The reaction Ge-O-H* + ZnEt2 → Ge-O-ZnEt* + C2H6 (next cycle's ligand exchange; following O-H* + GeCl4 → O-GeCl3* + HCl and then O-GeCl3* + H2O → O-GeCl2(OH)* + HCl and then O-GeCl2(OH)* + H2O → O-GeCl(OH)2* + HCl and then O-GeCl(OH)2* + H2O → O-Ge(OH)3* + HCl; the grafted Ge is bonded to one O of the surface) on α-cristobalite SiO2(101) surface with 4.9 single silanol groups/nm² (slab area 1.63 nm² per cell) was studied in rev-vdW-DF2//r2SCAN+rVV10 (remark: not checked against measurements), where its pre-reaction adsorption energy (negative = energetically favorable) equals -0.62 eV and its energy of the separated products relative to the separated reactants for the best site identified equals -1.37 eV. Within HSE06-D3(BJ)//r2SCAN+rVV10, the reaction N-H* + InMe3 → N-InMe2* + CH4 (first ligand exchange) on amorphous Si3N4 with 4.3 NH2 and 4.3 NH per nm² (slab area 1.16 nm² per cell) (remark: not checked against measurements; one patch of a glass that a learned potential made) is found to have a pre-reaction adsorption energy (negative = energetically favorable) of -1.40 eV and an energy of the separated products relative to the separated reactants for the best site identified of -1.83 eV.